| compound | space group | case | functional | result |
|---|---|---|---|---|
| Ba2InSn8 | P-1 | 119Sn Mössbauer spectrum | DFT (r2SCAN) | average Mössbauer isomer shift (IS) referenced to CaSnO3 or SnO2 2.41 mm/s |
| CuO7SrV2 | Pnma | - | DFT (r2SCAN) | calculated bandgap 1.4 eV |
| F6MnTl | P-1 | - | hybrid DFT (HSE06) | max. abs. magnetic moment per Mn atom (within atomic spheres) 3.30 μ_B |
| Rh2Sc4Y | P2_1/m | - | DFT (r2SCAN) | nearest-neighbour Sc–Rh distance 2.61 Å; nearest-neighbour Y–Rh distance 2.79 Å |
| CrNb2Te6 | P-1 | - | r²SCAN+rVV10 | modulus of the Cr atomic spin moment with SO coupling 2.92 μ_B |
| Zr3NiRhPtAl3 | P-6 | - | DFT (r2SCAN) | average interband ε₂ between 800 and 2500 nm 30 |
| RaCeCl4 | C2/c | - | hybrid DFT (HSE06) | max. abs. magnetic moment per Ce atom (within atomic spheres) 1.03 μ_B |
| CsIrS2 | R-3m | - | r²SCAN shifted to the HSE06 gap | long-wavelength index of refraction 2.77; ε∞ 7.68; refractive index at 589 nm 3.05; birefringence in the long-wavelength limit 0.485; Δn at 589 nm 0.669; threshold energy for direct absorption of 1 per micrometer 2.50 eV |
| C6H4BO2Cl | C2/c | - | hybrid DFT (HSE06) | calculated Eg^dir 4.54 eV; calculated electronic band gap Eg with SOC included 4.51 eV |
| Ti4Fe2In5 | P2/m | - | DFT (r2SCAN) | mean Ti Bader volume 11.9 Å³; mean Fe Bader volume 16.7 Å³; mean In Bader volume 24.0 Å³ |
| C2Hf4Se | R-3m | - | DFT (r2SCAN) | plasma frequency ωp 2.41 eV; r.m.s. Fermi speed 3.72 ×10⁵ m/s; figure of merit ρ0λ 34.6 ×10⁻¹⁶ Ω m²; minimum unscreened plasma frequency 1.03 eV; Drude plasma energy (maximum over directions) 2.86 eV; ρ × λ (best axis) 24.9 ×10⁻¹⁶ Ω m² |
| Br2ClKMn | P4/mmm | - | r²SCAN+U+rVV10 | m* of holes parallel to the (001) plane 1.1 m_e; hole effective mass along the c axis 5.3 m_e |
| nickelbischofite (NiCl2·6H2O) | - | - | r²SCAN+U+rVV10 | avg. Bader charge (Ni) 1.34 e; avg. Bader charge (O) -1.24 e; avg. Bader charge (H) 0.63 e; avg. Bader charge (Cl) -0.71 e |
| AlAu5Cu | Cmcm | - | DFT (r2SCAN) | unscreened Drude plasma energy 5.40 eV; unscreened plasma energy (minimum over polarisation directions) 4.91 eV; plasmonic FOM (−Re ε/Im ε) at 633 nm 0.69; solar absorptance αs (opaque) 30 %; VLT (10 nm film) 28 %; width of the hyperbolic frequency range 0.00 eV |
| V7Sn | I4/mmm | 119Sn Mössbauer spectrum | DFT (r2SCAN) | Sn Mössbauer isomer shift with respect to CaSnO3 or SnO2 1.40 mm/s; electric quadrupole splitting at the tin nucleus -0.27 mm/s; principal component of the electric field gradient at the tin site 3.28 ×10²¹ V/m²; Sn quadrupolar asymmetry parameter ηQ 0.14 |
| IrPZr | P2_1/m | - | DFT (r2SCAN) | 400–700 nm absorption cross section per volume of a sphere in water in the small-particle limit 9.6 μm²/μm³; 700–1350 nm absorption cross section per volume of a sphere in water in the small-particle limit 3.6 μm²/μm³ |
| Ir5TaTi6 | Immm | - | DFT (r2SCAN) | D(EF) with spin-orbit interaction 0.47 per eV per atom; cohesive energy with SOC 6.44 eV atom⁻¹ |
| ordered Zr0.8Ti0.2Rh | P4/mmm | - | DFT (r2SCAN) | 400–700 nm absorption cross section per volume of a sphere in water in the small-particle limit 15 μm²/μm³; 700–1350 nm absorption cross section per volume of a sphere in water in the small-particle limit 6.2 μm²/μm³ |
| Ga3Pt12Zn | P4/mmm | - | DFT (r2SCAN) | mean Pt Bader volume 16.5 Å³; mean Zn Bader volume 9.8 Å³; mean Ga Bader volume 10.2 Å³ |
| Nb2Si2Ta | P4/mbm | - | DFT (r2SCAN) | bulk modulus 211 GPa |
| Ba4OSb2 | I4mm | - | r²SCAN+rVV10 | effective mass of electrons 0.26 m_e |
| BrCuO4Tc | C2/m | - | r²SCAN+U | V/N 17 Å³/atom |
| FeP2Ti6 | P-62m | - | DFT (r2SCAN) | mean Ti Bader volume 11.4 Å³; mean Fe Bader volume 20.6 Å³; mean P Bader volume 21.6 Å³ |
| Ga8Mg2Ni | P4/mmm | - | DFT (r2SCAN) | nearest-neighbour Ni–Ga distance 2.46 Å; Ga–Ga nearest-neighbor distance 2.66 Å; nearest-neighbour Mg–Ga distance 2.88 Å |